Computed values

When La4IrGe3 (Pmm2) is calculated with DFT (r2SCAN), the magnetisation is 0.046 T and the spin polarisation at Fermi level is 10 %.